Calculations on gaseous SiI3CH2CHCH2 with PBE0-D3(BJ) yield a shortest C-H distance of 1.080 Å, a longest C-H distance of 1.09 Å, a shortest C-C distance of 1.330 Å, a longest C-C distance of 1.49 Å, a Si-C distance of 1.88 Å and a shortest Si-I distance of 2.430 Å. With ωB97X-D3(BJ), we obtain for gaseous n-C3F7OCH3⁺ (doublet, in loosely held pieces, cation of: heptafluoropropyl methyl ether) a shortest C-H distance of 1.097 Å, a shortest C-O distance of 1.236 Å, a shortest C-F distance of 1.262 Å and a shortest C-C distance of 1.533 Å. Calculations on gaseous AcOMe⁻ (doublet, in loosely held pieces, anion of: methyl acetate) with ωB97X-D3(BJ) (remark: the ion is at best metastable) yield a shortest C-H distance of 1.083 Å, a shortest C-O distance of 1.252 Å and a shortest C-C distance of 1.551 Å. With ωB97X-D3(BJ), we obtain for gaseous NHEt⁺ (singlet, rearranged, cation of: ethylaminyl radical) a shortest C-H distance of 1.089 Å, a C-C distance of 1.469 Å, a shortest C-N distance of 1.282 Å and a shortest N-H distance of 1.015 Å.